DFT results

Q: What does r²SCAN give for B20 RuGe [No. 198]?
A: The mean Bader basin volume (Ru) is 15.5 Å³ and the mean Bader basin volume (Ge) is 13.1 Å³.

Q: What does r²SCAN give for CrCoNi6 [No. 38] (remark: metallic, and in good metals electrons carry most of the heat)?
A: The bulk over shear modulus is 1.93, the longitudinal sound speed is 6.13 km/s, the transverse sound speed is 3.39 km/s, the mean sound speed is 3.78 km/s, the Debye temperature is 509 K and the minimum lattice thermal conductivity is 1.5 W/(m K).

Q: What does r²SCAN give for Sr3Mg3Ga8 [No. 71]?
A: The mean Bader charge (Sr) is 1.30 e, the mean Bader charge (Mg) is 1.02 e and the mean Bader charge (Ga) is -0.87 e.

Q: What does r2SCAN+rVV10 shifted to the HSE06 gap give for In2(N2H6)F8·2H2O [No. 2]?
A: The onset of direct absorption at 1 per μm is 7.44 eV, the calculated onset above band gap is 0.24 eV, the onset of direct absorption at 10 per μm is 8.04 eV, the direct absorption at 589 nm is 0.00 per μm and the efficiency of an ideal solar cell 0.5 μm thick by direct absorption is 0.0 %.

Q: What does r²SCAN give for La2Pd3AuZn4 [No. 115]?
A: The states at the Fermi level per eV per atom of its element (La 5d) is 1.11, the states at the Fermi level per eV per atom of its element (La 4f) is 0.12, the states at the Fermi level per eV per atom of its element (Pd 4d) is 0.17, the states at the Fermi level per eV per atom of its element (Au 5d) is 0.089 and the states at the Fermi level per eV per atom of its element (Zn 3d) is 0.008.

Task: estimate the r²SCAN result for RhPt2 [No. 63].
Answer: mean interband ε2 from 800 to 2500 nm 66

Q: What does r²SCAN give for Mg3Sc4Se8 [No. 12]?
A: The formation energy is -1.7 eV per atom.

Task: estimate the r2SCAN+rVV10 result for CsTl2AgBr4 [Cmcm].
Answer: mean Bader basin volume (Cs) 40.2 Å³, mean Bader basin volume (Tl) 32.2 Å³, mean Bader basin volume (Ag) 23.8 Å³ and mean Bader basin volume (Br) 40.1 Å³

Task: estimate the r²SCAN result for Aurivillius-phase BaBi2Ta2O9 [No. 139].
Answer: electron mass (in the ab plane) 0.33 m_e and electron mass (along c) 14 m_e

Task: estimate the r²SCAN result for Ca5Pt2Au2 [Cmce].
Answer: unscreened plasma energy of free electrons 2.87 eV, least unscreened plasma energy over polarisations 2.79 eV, lowest plasmon 10.86 eV, plasmonic quality −ε1/ε2 at 633 nm 0.39, sunlight absorbed by an opaque piece 43 % and daylight through a 10 nm film 40 %

Task: estimate the r2SCAN+rVV10 result for K3Ba2PaS6 [C2/m].
Answer: electron density of states mass 19 m_e, effective density of conduction states at 300 K 2.2e+21 per cm³, distance to the next conduction band 0.16 eV, hole mass 2.5 m_e, hole density of states mass 5.5 m_e and effective density of valence states at 300 K 3.3e+20 per cm³

Q: What does r²SCAN give for TiIr2Pd [P4/mmm]?
A: The mean interband ε2 from 800 to 2500 nm is 31.

Q: What does r2SCAN+rVV10 give for C10H11N3O2S [No. 9]?
A: The field gradient Vzz (S) is -25.2 ×10²¹ V/m², the field gradient's asymmetry (S) is 0.64, the quadrupole coupling size (S) is 42.2 MHz and the highest NQR line (S) is 22.5 MHz.

Q: What does r2SCAN+U shifted to the HSE06 gap give for CoIn2GeO6 [No. 146]?
A: The calculated onset above band gap is 1.02 eV, the onset of direct absorption at 10 per μm is 4.50 eV, the direct absorption at 589 nm is 0.00 per μm and the efficiency of an ideal solar cell 0.5 μm thick by direct absorption is 1.8 %.

Q: What does r²SCAN give for Y2Ni3PdP4 [No. 115]?
A: The interband ε2 (0.5 eV) is 44, the interband ε2 (0.75 eV) is 30, the interband ε2 (1 eV) is 40, the interband ε2 (1.25 eV) is 26, the interband ε2 (1.5 eV) is 17 and the interband ε2 (2 eV) is 17.

Task: estimate the r²SCAN result for Mn2Pd6B [No. 123].
Answer: log moment slope with log volume 0.14 and hydrostatic bulk modulus 159 GPa